Simulation summary

Calculations on a two-dimensional SnSe monolayer with the SnS-type lattice (at +4% biaxial strain, relaxed from a polar start) with LDA (remark: not checked against measurements) yield a σ_2D along the armchair direction (tensile > 0) of 1.79 N/m and a normal component of the 2D stress tensor along zigzag (tension-positive convention) of 2.49 N/m.